Q: What does r2SCAN+U give for Ca3Al2Cr3O12 (space group #230)?
A: The formation energy is -2.82 eV per atom.

Q: What does r2SCAN with independent particles and HSE06's gap, at 589 nm give for titanium dioxide (space group #60)?
A: The birefringence at 589 nm, if that lies below the direct gap is 0.108 and the refractive index at 589 nm, if that lies below the direct gap is 2.54.

Q: What does r²SCAN give for Cs4Zn6Ga4SnBi12 (space group #217)?
A: The magnetic moment is 0.00 μB per atom.

Q: What does DD-r2SCANH give for Be2B2O5 (space group #36)?
A: The theoretical band gap is 11.74 eV.